Relaxed structures from a DFT study of a free-standing (111) film of 5 cation layers cut from polar orthorhombic (Pca21) HfO2; polar axis c, with 4 × (O replaced by NH) on each face per 45 Å² cell

They can include metastable forms, forms that only their symmetry keeps from distorting, and reference structures, such as a clean host or a free molecule. Many lattices were held, and may come from another functional. Learned potentials proposed many of the starting structures, and made any amorphous part.

A film (8 H, 20 Hf, 8 N and 32 O atoms), relaxed in r2SCAN+rVV10:
68
Lattice="7.1084 0 0 3.5377 6.319 0 0 0 30.1" pbc="T T F"
H 0.445 0.361 7.018
H 8.533 5.729 7.031
H 3.527 2.436 7.12
H 5.382 5.917 7.252
N 4.586 6.316 7.753
N 8.635 5.687 8.046
N 3.524 2.542 8.138
O 6.872 2.489 8.661
Hf 5.132 1.369 9.145
Hf 3.328 4.722 9.056
Hf 1.744 1.693 9.158
Hf 7.186 4.526 9.35
O 3.321 0.276 9.779
O 5.152 4.372 9.849
N 8.935 3.637 9.934
O 6.484 0.114 10.185
O 4.619 2.031 10.991
O 1.525 1.384 11.15
O 7.12 4.595 11.439
Hf 3.408 0.459 11.946
Hf 8.745 3.327 12.12
Hf 5.292 3.696 12.053
O 3.342 4.471 12.05
Hf 7.09 0.248 12.223
O 6.861 2.292 12.694
O 5.37 5.735 12.806
O 5.123 0.103 12.876
O 2.883 2.041 13.183
O 8.152 4.037 13.986
O 5.072 3.464 14.067
O 7.144 0.256 14.365
Hf 6.955 2.473 14.888
O 3.33 0.128 15.011
Hf 8.843 5.694 14.983
Hf 5.164 5.361 15.102
Hf 3.509 2.247 15.187
O 5.363 1.422 15.73
O 3.292 4.282 15.659
O 1.544 2.087 15.834
O 6.387 4.026 16.148
O 8.625 5.454 17.013
O 4.593 6.002 16.966
O 3.581 2.258 17.346
Hf 3.368 4.452 17.818
Hf 1.729 1.342 18.034
O 6.839 2.125 17.98
Hf 5.151 1.023 18.069
Hf 7.073 4.258 18.097
O 6.854 6.264 18.619
O 8.888 3.425 18.672
O 5.083 4.077 18.816
O 9.916 5.976 19.116
O 4.613 1.659 19.955
N 1.479 1.116 20.055
O 7.107 4.274 20.259
Hf 5.255 3.439 20.792
Hf 3.372 0.095 20.859
Hf 8.622 2.918 20.942
O 3.276 4.01 20.974
Hf 10.484 6.269 21.064
O 8.623 6.015 21.802
N 6.754 2.146 21.858
N 5.245 5.421 21.892
N 2.773 1.757 22.392
H 6.541 2.078 22.856
H 3.48 2.266 22.914
H 5.276 5.221 22.893
H 2.283 1.194 23.082

A film (8 H, 20 Hf, 8 N and 32 O atoms), relaxed in r2SCAN+rVV10:
68
Lattice="7.1084 0 0 3.5377 6.319 0 0 0 30.1" pbc="T T F"
H 0.525 0.326 7.013
H 8.586 5.652 7.04
H 3.534 2.571 7.159
H 5.445 5.851 7.294
N 4.635 6.261 7.763
N 8.681 5.682 8.056
N 3.481 2.621 8.181
N 6.918 2.533 8.655
Hf 3.382 4.771 9.035
Hf 5.19 1.415 9.118
Hf 1.707 1.701 9.116
Hf 7.19 4.519 9.34
O 3.312 0.282 9.761
O 5.157 4.474 9.897
O 8.998 3.687 9.979
O 6.451 0.085 10.213
O 4.629 2.064 10.979
O 1.524 1.457 11.131
O 7.173 4.566 11.421
Hf 3.428 0.474 11.89
Hf 5.32 3.705 12.038
O 3.355 4.468 12.066
Hf 7.099 0.261 12.216
Hf 8.772 3.343 12.182
O 6.872 2.292 12.722
O 5.396 5.752 12.769
O 5.125 0.1 12.869
O 2.899 2.027 13.188
O 8.172 4.032 14.008
O 5.086 3.481 14.061
O 7.158 0.245 14.361
Hf 6.955 2.466 14.894
O 3.336 0.121 15.035
Hf 8.855 5.706 15.004
Hf 5.171 5.359 15.091
Hf 3.528 2.245 15.182
O 5.37 1.425 15.704
O 3.296 4.272 15.663
O 1.554 2.074 15.836
O 6.397 4.023 16.153
O 8.646 5.466 17.034
O 4.584 5.987 16.959
O 3.603 2.257 17.345
Hf 3.38 4.445 17.826
Hf 1.743 1.338 17.969
O 6.843 2.113 17.979
Hf 7.076 4.253 18.091
Hf 5.149 1.029 18.155
O 8.884 3.409 18.648
O 6.824 6.257 18.576
O 5.102 4.049 18.836
O 9.92 5.953 19.146
N 1.501 1.105 20.004
O 4.588 1.628 20.017
O 7.182 4.354 20.289
Hf 3.215 0.089 20.818
Hf 5.273 3.501 20.846
Hf 8.589 2.894 20.88
O 3.203 4.023 20.971
Hf 3.5 6.253 21.053
O 6.749 2.158 21.647
N 5.22 5.391 21.766
N 8.646 6.14 22.17
N 2.653 1.767 22.399
H 5.084 0.633 22.785
H 8.553 5.342 22.797
H 3.319 2.335 22.914
H 2.185 1.181 23.087

A film (8 H, 20 Hf, 8 N and 32 O atoms), relaxed in r2SCAN+rVV10:
68
Lattice="7.1084 0 0 3.5377 6.319 0 0 0 30" pbc="T T F"
H 0.558 0.304 7.005
H 8.623 5.633 7.031
H 3.572 2.556 7.151
H 5.478 5.829 7.288
N 4.668 6.24 7.755
N 8.716 5.663 8.047
N 3.516 2.603 8.172
N 6.952 2.513 8.644
Hf 3.416 4.754 9.03
Hf 5.224 1.396 9.111
Hf 1.742 1.682 9.104
Hf 7.223 4.499 9.327
O 3.345 0.262 9.748
O 5.192 4.454 9.889
O 9.032 3.666 9.969
O 6.48 0.064 10.209
O 4.661 2.046 10.97
O 1.555 1.435 11.118
O 7.209 4.548 11.408
Hf 3.462 0.45 11.875
Hf 5.353 3.689 12.031
O 3.386 4.449 12.06
Hf 7.137 0.243 12.215
Hf 8.802 3.322 12.164
O 6.903 2.277 12.712
O 5.433 5.731 12.753
O 5.156 0.084 12.866
O 2.93 2.005 13.167
O 8.203 4.012 13.994
O 5.121 3.461 14.06
O 7.197 0.225 14.348
Hf 6.99 2.468 14.892
O 3.374 0.106 15.024
Hf 8.896 5.683 14.983
Hf 3.58 2.226 15.14
Hf 5.211 5.342 15.119
O 3.305 4.248 15.635
O 5.416 1.4 15.693
O 1.598 2.042 15.822
O 6.435 4.004 16.166
O 4.584 5.985 16.947
O 8.678 5.475 17.032
O 3.665 2.239 17.28
Hf 3.369 4.397 17.797
Hf 1.778 1.38 17.897
O 6.86 2.085 17.975
Hf 5.175 1.018 18.073
Hf 7.136 4.24 18.172
O 6.829 6.296 18.562
N 8.948 3.354 18.697
O 5.078 4.026 18.859
O 9.925 5.971 19.171
O 1.505 1.027 19.97
O 4.565 1.636 20
N 7.175 4.377 20.391
Hf 3.308 0.088 20.754
Hf 8.649 2.98 20.751
Hf 5.32 3.465 20.804
Hf 10.553 6.269 21.024
O 3.234 4.079 21.152
O 6.76 2.027 21.527
O 5.204 5.457 21.702
N 8.646 6.178 22.182
N 2.626 1.686 22.308
H 5.085 0.652 22.817
H 3.265 2.265 22.844
H 8.534 5.349 22.762
H 2.102 1.149 22.995

A film (8 H, 20 Hf, 8 N and 32 O atoms), relaxed in r2SCAN+rVV10:
68
Lattice="7.1084 0 0 3.5377 6.319 0 0 0 30" pbc="T T F"
H 0.49 0.337 7.008
H 8.583 5.706 7.019
H 3.575 2.419 7.109
H 5.427 5.894 7.245
N 4.631 6.294 7.745
N 8.682 5.665 8.033
N 3.571 2.522 8.127
O 6.918 2.468 8.647
Hf 3.374 4.703 9.049
Hf 5.179 1.348 9.134
Hf 1.791 1.671 9.145
Hf 7.233 4.503 9.333
O 3.366 0.254 9.763
O 5.199 4.351 9.841
N 8.98 3.615 9.921
O 6.525 0.092 10.177
O 4.663 2.01 10.978
O 1.567 1.363 11.137
O 7.168 4.574 11.422
Hf 3.454 0.433 11.927
Hf 5.338 3.68 12.037
O 3.385 4.449 12.038
Hf 8.787 3.306 12.104
Hf 7.136 0.227 12.221
O 6.902 2.275 12.681
O 5.419 5.712 12.79
O 5.165 0.083 12.872
O 2.926 2.017 13.161
O 8.195 4.017 13.974
O 5.118 3.447 14.059
O 7.195 0.231 14.35
Hf 6.997 2.472 14.877
O 3.372 0.109 15.009
Hf 8.892 5.674 14.98
Hf 3.58 2.227 15.139
Hf 5.21 5.337 15.117
O 3.307 4.249 15.631
O 5.418 1.4 15.691
O 1.597 2.046 15.82
O 6.44 4.005 16.159
O 4.586 5.986 16.944
O 8.676 5.474 17.029
O 3.663 2.241 17.277
Hf 3.368 4.399 17.796
Hf 1.777 1.382 17.895
O 6.859 2.088 17.977
Hf 5.175 1.019 18.066
Hf 7.136 4.241 18.17
O 6.829 6.298 18.559
N 8.948 3.356 18.695
O 5.077 4.028 18.856
O 9.925 5.973 19.167
O 1.504 1.029 19.968
O 4.565 1.638 19.997
N 7.174 4.379 20.388
Hf 8.648 2.982 20.749
Hf 3.308 0.091 20.75
Hf 5.319 3.467 20.801
Hf 10.552 6.271 21.021
O 3.233 4.081 21.15
O 6.76 2.029 21.525
O 5.203 5.459 21.699
N 8.646 6.18 22.179
N 2.625 1.688 22.306
H 5.084 0.654 22.815
H 3.264 2.267 22.842
H 8.533 5.352 22.759
H 2.101 1.15 22.992
